Calculated properties

crystal  symmetry  case  functional  remark  workfunction [eV]  observed
TlIn  Imma  (110) surface plane, 11.3 Å thick film  PBE  -  3.59  -
Au (gold)  -  (111)-oriented slab, ~7 Å thick, outermost Au replaced by Pd  revPBE  -  5.01  -
AgTiGe  -  (10-10)-oriented slab, approximately 12 Å thick, indexed in the ordered unit cell, with Tl on the outermost Ag sites  PBEsol  -  3.63  -
LiFeP  P4/nmm  (100) surface plane, 5.5 Å thick film  rSCAN  doubtful  4.42  -
Cu2TlSe2  I4/mmm  (100) surface plane, 7.6 Å thick film  PBE  -  4.96  -
TaSiAs  P4/nmm  (100) surface plane, 5.2 Å thick film  LDA  -  4.87  -
TiVGeSi3  C2  (100) surface plane, 4.2 Å thick film  WC  -  4.40  -
L11 PtCu  R-3m  (10-10) surface, 4.7 Å film  PBE  -  5.24  -
YSc3In2N6  C2/m  (100) surface plane, 4.9 Å thick film  PBEsol  -  4.23  -
CoAl6  Immm  (110) surface plane, 11.3 Å thick film  PBE  -  4.22  -
H-phase Ti2CS  -  (11-20) surface plane, 6.3 Å thick film  PBEsol  -  3.87  -
NiSb2  Pnnm  (010) surface, 12.5 Å film  PBEsol  -  4.56  -
WP2  Cmc21  (010) surface, 11.1 Å film  LDA  -  5.10  -
rock-salt indium nitride  -  (001) surface plane, 9.3 Å thick film  WC  -  4.32  -
L12 Fe3Pd  -  (111) surface plane, 6.5 Å thick film  PBEsol  -  4.81  -
Cu2GeTe3 (copper germanium telluride)  Imm2  (100) surface plane, 8.5 Å thick film  rev-vdW-DF2  -  4.93  -
Nb2As3P  Cm  (010) surface plane, 10.0 Å thick film  optB86b-vdW  -  4.62  -
B2 NiMn  Pm-3m  (110) surface plane, 8.3 Å thick film  r2SCAN  -  4.48  -
LaFePtSi2  I-4m2  (100) surface plane, 8.2 Å thick film  PBE  doubtful  4.02  -
HfTiCSi  Pmn2_1  (100) surface plane, 7.6 Å thick film  PBE  -  3.25  -
C (carbon)  R-3m  two-dimensional crystal, 2-layer-thick film  LDA  -  4.49  C (graphene): work function 4.5 eV (monolayer, pristine, undoped)
WRh3  P6_3/mmc  (0001) surface plane, 10.8 Å thick film  PBE  -  4.98  -
HfO2 (hafnium oxide)  -  (100)-oriented slab, ~7 Å thick, outermost O replaced by Se  r2SCAN  doubtful  3.91  -
NiAl (nickel monoaluminide)  -  (11-20)-oriented slab, approx. thickness: 8 Å, orientation: {110} (parent cubic basis), substitution: Sn for outermost Al  r2SCAN  -  4.57  -
TiTaGe2Si2  C2  (100) surface plane, 8.6 Å thick film  PBEsol  -  4.42  -
layered LiTiO2  -  (11-20) surface plane, 7.2 Å thick film  PBEsol  -  2.54  -
Pb2SSe  R-3m  (11-20) surface plane, 6.5 Å thick film  PBEsol  -  4.43  -
Ta5Nb  P2/m  (100) surface plane, 8.5 Å thick film  r2SCAN+D3(BJ)-ATM  -  3.79  -
WMo  Cmmm  (010) surface plane, 4.5 Å thick film  PBE  -  4.46  -
Fe2Co5  C2/m  (100) surface plane, 8.1 Å thick film  PBE  -  4.44  -
Mn2NiAuSb2  R3m  (11-20) surface, 8.6 Å film  PBEsol  -  4.42  -
BaPtSi3  I4mm  (100) surface plane, 6.6 Å thick film  AM05  -  3.34  -